DFT results

compound & system & functional & remark & result \\
\hline
fluorine-terminated silicon (100) in the 2×1 reconstruction (one F at each end of every dimer) & one impact of a neutral 25 eV Xe atom, impinging along the normal, aimed 0.1 Å from the highest Si, with the line 0.59 Å from an F atom 1.5 Å over the top and 0.10 Å from an Si atom in the top level, surface at 0 K, depths below the host's highest atom (above it negative) & r2SCAN molecular dynamics & one trajectory, not a mean & projectile depth after 60.7 fs -1.93 Å; projectile depth after 76.7 fs -1.31 Å; projectile depth after 131.9 fs -0.06 Å; projectile depth after 257.3 fs 0.32 Å; projectile depth after 374.3 fs -1.32 Å; projectile depth after 440.3 fs -2.57 Å \\
Cl/Si$_{0.5}$Ge$_{0.5}$(100)-(2×1) at a coverage of 1 Cl per dimer atom & one impact of a neutral 25 eV Xe atom, normal incidence aimed 0.53 Å from Cl and 1.22 Å from Ge, the first 2.0 Å above the top and the second at the top, slab at 0 K, at F$_{max}$ on the projectile & r2SCAN molecular dynamics & the slab is thin for this impact; one trajectory, not a mean & depth z of the projectile (z = 0 at the topmost host atom, z > 0 below) -3.51 Å \\
reconstructed a-SiO$_{2}$ surface with F & one impact of a neutral 15 eV Ar atom, incident along the normal, aimed at a point 0.1 Å from the highest atom, which is F, on a line that passes 0.10 Å from F 0.8 Å above the top and 1.02 Å from Si 0.4 Å below the top, slab at 0 K, depths below the host's highest atom, negative above it & r2SCAN molecular dynamics & one trajectory, not a mean; a learned potential made the glass & projectile depth after 111.8 fs -1.14 Å; projectile depth after 153.2 fs -0.73 Å; projectile depth after 279.1 fs 0.34 Å; projectile depth after 405.1 fs 1.40 Å; projectile depth after 573.1 fs 2.66 Å; projectile depth after 699.1 fs 2.72 Å \\
free monolayer of h-BN & one impact of a neutral 25 eV H atom, 0° incidence (along the surface normal), flight line 0.71 Å from B and 0.73 Å from N in the top plane, slab temperature 0 K, depth = distance below the highest host atom, negative if above & r2SCAN molecular dynamics & one trajectory, not a mean & projectile depth after 5.3 fs 0.37 Å; projectile depth after 6.4 fs 1.00 Å; projectile depth after 7.4 fs 1.62 Å; projectile depth after 8.4 fs 2.25 Å; projectile depth after 9.4 fs 2.87 Å \\
monolayer of WS2 & one impact of a neutral 25 eV Ar atom, incident along the normal, on a line that passes 1.08 Å from S at the top and 1.12 Å from W 1.6 Å below the top, slab at 0 K, depths below the host's highest atom, negative above it & r2SCAN molecular dynamics & one trajectory, not a mean & projectile depth after 67.4 fs -0.47 Å; projectile depth after 85.5 fs -1.11 Å; projectile depth after 100.3 fs -1.76 Å; projectile depth after 127 fs -3.06 Å; projectile depth after 140 fs -3.70 Å \\
initially bare W(110) after adding 14.2 O per nm² & one impact of a neutral 15 eV Ar atom, along the surface normal, aimed 0.1 Å off the outermost atom (O), line of flight 0.11 Å from O located 1.2 Å above the top and 1.60 Å from W at the top, substrate at 0 K, depths positive below the host's highest atom, negative above & r2SCAN molecular dynamics & one trajectory, not a mean & projectile depth after 1.3 fs -4.53 Å; projectile depth after 8.9 fs -3.88 Å; projectile depth after 16.6 fs -3.24 Å; projectile depth after 26.3 fs -2.57 Å; projectile depth after 28.1 fs -2.48 Å; projectile depth after 67.9 fs -2.17 Å \\
(100) face of MgO with no adsorbed species & one impact of a neutral 50 eV Ar atom, 0° incidence (along the surface normal), flight line 1.09 Å from O and 1.11 Å from Mg in the top plane, slab temperature 0 K, depth = distance below the highest host atom, negative if above & r2SCAN molecular dynamics & one trajectory, not a mean & projectile depth after 23.1 fs -0.65 Å; projectile depth after 32.2 fs 0.00 Å; projectile depth after 125.9 fs 0.71 Å; projectile depth after 169.5 fs -1.11 Å; projectile depth after 202.3 fs -3.06 Å; projectile depth after 234.2 fs -5.00 Å \\
clean Cu(111) & one impact of a neutral 50 eV Ar atom, approach at 75° from perpendicular, extrapolated incoming path passing two first-layer Cu atoms at 1.76 and 1.16 Å, target temperature 0 K, depth increasing inward from the highest host atom & r2SCAN molecular dynamics & one trajectory, not a mean & projectile depth after 0.8 fs -3.84 Å; projectile depth after 5 fs -3.68 Å; projectile depth after 9.2 fs -3.51 Å; projectile depth after 13.4 fs -3.34 Å; projectile depth after 17.6 fs -3.17 Å; projectile depth after 21.8 fs -3.00 Å \\